| Formula | Space group | Case | Theory | Remark | Result |
|---|---|---|---|---|---|
| amorphous Ga-Zn oxide (Ga:Zn = 1:1) | - | O atom (bonded to 2 Ga and 1 Zn; 3.21 Å from the defect) at an O vacancy holding one H (charge -1; as H on metal; the missing O was bonded to 2 Ga and 1 Zn; nearest metals Ga at 1.8 Å, Ga at 1.8 Å, Zn at 2.4 Å, Zn at 3.0 Å and Zn at 3.3 Å) | r2SCAN | such values missed their lab check; a learned potential made the glass; metals trap two of the electrons | ¹⁷O QCC (C_Q) -3.21 MHz; electric-field-gradient (EFG) asymmetry η 0.87 |
| clean β2(2×4)-reconstructed InAs(001) | - | reaction PH3(g) → PH2* + H* (dissociative adsorption) at the two atoms of one dimer (bare As and bare As), at a top dimer, A_cell = 2.96 nm² | rev-vdW-DF2//r2SCAN+rVV10 | not checked against measurements | E_ads before reaction (negative = bound) -0.50 eV; E_rxn (product vs. separated reactants) 0.18 eV |
| zinc-blende GaAs | F-43m | B on Ga's site next to a vacancy of As, charge 0, spin 1/2, about Cs symmetry, nucleus: As with 4 Ga at 2.44 to 2.50 Å, 6.59 Å from the atom with the most spin, mean of 2 alike | PBEsol on HSE06 geometries | this charge is never the stable one | quadrupole coupling constant e²qQ/h of ⁷⁵As -22.3 MHz; spin-up minus spin-down electron count in the atom's Voronoi cell 0.007 electrons |
| rutile (TiO2) | - | V_O-Ga_Ti pair, spin-1/2 center with charge 0 and roughly C1 symmetry | PBEsol on HSE06 geometries | the defect's images may have set the spin's place | total spin-up minus spin-down population of the Ga atoms 0.00 electrons; total spin-up minus spin-down population of the O atoms 0.04 electrons; total spin-up minus spin-down population of the Ti atoms 0.96 electrons |
| H-terminated Si(110) (apart from the reaction site) | - | band of the Si-H stretch of SiH bonded to three Si (the lower in wavenumber of 2 such; one mode per cell) at the reacting site after the step H2O(g) → OH* + H* (at two bonded surface atoms (bare Si and bare Si)), computational cell 1.3 nm² in area | rev-vdW-DF2 | not checked against measurements; the product may have lower forms | per-cell infrared absorption intensity for light polarized normal to the surface 18 km/mol |
| the gas-phase silylation Sb(N(CH3)2)3 + SiH4 → Sb(N(CH3)2)2(SiH3) + HN(CH3)2 | - | - | transition-state theory with Eckart tunneling on PBE0-D3(BJ)//ωB97X-D3(BJ) | not checked against measurements | base-10 logarithm of the limiting high-pressure rate constant k∞ in cm³ molecule⁻¹ s⁻¹ at 100 °C -26.6; base-10 logarithm of the limiting high-pressure rate constant k∞ in cm³ molecule⁻¹ s⁻¹ at 200 °C -23.7; base-10 logarithm of the limiting high-pressure rate constant k∞ in cm³ molecule⁻¹ s⁻¹ at 300 °C -21.7; base-10 logarithm of the limiting high-pressure rate constant k∞ in cm³ molecule⁻¹ s⁻¹ at 400 °C -20.3 |
| amorphous In-Zn oxide (In:Zn = 1:2) | - | O atom (bonded to 1 In and 3 Zn at 1.89 to 2.20 Å), defect-free, quenched sample 4 | r2SCAN | such values missed their lab check; a learned potential made the glass; the sign means little, as η is near 1 | ¹⁷O QCC (C_Q) 1.24 MHz; electric-field-gradient (EFG) asymmetry η 0.96 |
| SiMe3(NMe2) adsorbed on bare Nb(110) | - | coverage 0.81 per nm², intact | rev-vdW-DF2 | - | d_min(N_ads-Nb_surf) 2.49 Å |
| bixbyite In2O3 | Ia-3 | N on O's site next to Sn on In's site, charge +1, C1 symmetry | HSE06 at r2SCAN's lattice | - | N-Sn bond distance at the defect site 2.118 Å |
| CuAl2 | I4/mcm | Mn_Cu-N_i pair, θ structure, 96-site cell, d = 2.98 Å, 2 host atoms neighbouring both, N with 4 Al neighbours | r2SCAN | the functionals find different magnetic states | μ(Mn) 2.91 μ_B; μ(N) 0.03 μ_B |
| C_Ga near the Al2O3/GaN(0001) interface | - | 3.3 Å deep in GaN, interface 1, Ga-face (0001) GaN/Al2O3 | r2SCAN | one site in one model; one charge is only metastable; includes a wider rearrangement of the stack; involves a charge at which the stack's own anions bond to each other; an unsure charge correction; the same calculation in HSE06 missed its lab check | (+5/+4) charge transition level above the VBM of GaN -0.75 eV |
| NiSi | Pnma | unsupported 1.11-nm-thick nanosheet with (001) faces, made, 16 atomic layers thick, terminated on each side by Si 0.59 Å above the next Ni plane before relaxation, ordered top-side N adsorption at 5.9×10¹⁴ atoms/cm² | PBEsol on rescaled r2SCAN geometries | not checked against measurements | E_ads per N atom (vs. ½ N2, negative = exothermic, ZPE excluded) -0.22 eV |
| the gas-phase protolysis RhH(CO)4 + HBr → RhBr(CO)4 + H2 | - | - | r2SCAN-D4//ωB97X-D3(BJ) | the same calculation in ωB97M-V missed its lab check on transition metals' reaction enthalpies | ΔH of reaction at 298 K -16.0 kJ mol⁻¹ |
| interstitial Ag in organosilicate glass (SiCOH) with CH2 making up a quarter of the inter-silicon bridges | - | +1 charge state, average over supercells | r2SCAN | the glass is a bond-switching model | q_Bader(Ag) at the migration saddle 0.72 e; transition-state total magnetic moment for migration 0.0 μ_B; NN distance of Ag (migration transition state, TS) 2.12 Å; network deformation energy of the glass in the activated state of the diffusion hop 0.49 eV |
| HfO2 | Pca2_1 | H_i-N_O pair, charge -1, spin 1/2, on the O site with 3 Hf at a mean 2.10 Å, about C1 symmetry, nucleus: O with 3 Hf at 2.02 to 2.18 Å, 3.59 Å from the atom with the most spin | r2SCAN on HSE06 geometries | this charge is never the stable one; the electron may be partly the host's own; in a test radical the isotropic part was over 25% off the all-electron value | Fermi contact hyperfine coupling a_iso of ¹⁷O -25.5 MHz; electron–nuclear dipolar coupling constant T for ¹⁷O (A∥ = A_iso + 2T) -4.72 MHz |
| reaction Ir(MeCp)(chd)* + H* → Ir(chd)* + MeCpH* on Ir(211) | - | MeCpH: 1-methylcyclopentadiene, chd: 1,3-cyclohexadiene | harmonic transition-state theory on rev-vdW-DF2 | this method missed its lab check on barriers; an adsorbate's ring lies on the surface, and has nearly left its metal; the saddle is only one stage's, and another may be higher; DFT didn't follow the whole path | base-10 logarithm of the per-site forward rate constant in s⁻¹ at 200 °C and unit coverages -11.1; base-10 logarithm of the per-site forward rate constant in s⁻¹ at 300 °C and unit coverages -6.9; base-10 logarithm of the per-site forward rate constant in s⁻¹ at 400 °C and unit coverages -4.0 |
| the gas-phase dissociation TiCl4(AsH3)⁻ (in loosely held pieces) → TiCl3(AsH3) + Cl⁻ | - | - | ωB97M-V//ωB97X-D3(BJ) | not checked against measurements; unsure, as CCSD(T) disagrees | dissociation energy (T = 0 K) 2.73 eV |
| bare α-Al2O3(1-102) | - | ordered monolayer of the amine C4H11N (R-NH2 → RNH2*, R = butyl), 4.11 molecules per nm², 1 per cell | r2SCAN+rVV10 on rev-vdW-DF2 geometries | this kind of calculation missed its lab check; such changes were mostly too negative | work function shift relative to the uncoated surface, from the vacuum potential step in the absence of band bending -2.23 eV |
| hydroxylated monoclinic ZrO2(-111), with 4.5 bridging OH per nm² | - | surface O atom (bonded to 3 Zr, and to Zr of the adsorbate; 0.8 Å below the adsorbate-free surface's top heavy atom) beside intact adsorbed Zr(NEtMe)4, coverage 0.75 per nm² | r2SCAN ΔSCF on r2SCAN+rVV10 geometries | its lab check passed, but had no case like this; a bond of the surface opens | O 1s core-level binding energy (CLBE, from the surface's pre-adsorption vacuum level, aligned to one measured peak) 534.55 eV; ΔBE(O 1s) vs. the substrate peak -0.11 eV; O 1s CLS in the initial-state approximation, relative to the substrate peak 0.03 eV; final-state relaxation term in BE(O 1s) − BE(substrate O 1s) -0.14 eV |
| Au at an Ti site in a-Ti35Al15N50 | - | average over sites | PBEsol on r2SCAN geometries | not checked against measurements; a learned potential made the glass; sites were chosen for an easy hop of the host's atom | migration energy for exchange with a neighbouring Ti vacancy 0.57 eV |
| orthorhombic PbZrO3 | - | Bi_Zr center | HSE06 | spin-orbit coupling matters here, and is left out; the host's gap is unsure; this method missed its lab check | transition level (+/−) above Ev 1.44 eV; transition level (+/−) below Ec 2.48 eV; transition level (−/3−) above Ev 3.45 eV; transition level (−/3−) below Ec 0.48 eV |
| SiO2 on 4H-SiC(11-20) | - | Si atom (bonded to 1 N at 1.76 Å, 1 O at 1.79 Å and 2 C at 1.80 to 1.82 Å; bonded to the added N; 0.9 Å into the 4H-SiC from the interface) at N on C's site with added H (charge +2; 0.5 Å into the 4H-SiC from the interface) in a stack | r2SCAN ΔSCF on HSE06 geometries | atoms' shifts narrowly missed their lab check; one small model of the interface; the frozen core made Si's shifts 12% too large in test molecules | Si 2p XPS chemical shift from the mean binding energy in the defect-free 4H-SiC interior 2.71 eV |
| HI adsorbed on a silicon-terminated Mo3Si(110) slab precovered with 6.7 iodine atoms per nm² | - | slab area 1.35 × 10⁻¹⁴ cm² per cell | r2SCAN+rVV10//rev-vdW-DF2 | the same calculation in rev-vdW-DF2 missed its lab check on clean surfaces | surface binding energy of the adsorbate, Eb (negative if bound) -0.30 eV |
| rearranged form of bare β-Si3N4(0001) | - | one impact of a neutral 25 eV H atom, incident along the normal, aimed at a point 0.1 Å from the highest Si atom, on a line that passes 0.10 Å from Si 0.6 Å below the top and 1.66 Å from N at the top, slab at 0 K, depths below the host's highest atom, negative above it | r2SCAN molecular dynamics | the pseudopotentials make the closest collision's repulsion too low; one trajectory, not a mean | distance from the projectile to the nearest atom at 0.1 fs 2.97 Å; distance from the projectile to the nearest atom at 1 fs 2.44 Å; distance from the projectile to the nearest atom at 1.9 fs 1.81 Å; distance from the projectile to the nearest atom at 2.9 fs 1.19 Å; distance from the projectile to the nearest atom at 4 fs 0.69 Å; distance from the projectile to the nearest atom at 4.6 fs 0.83 Å |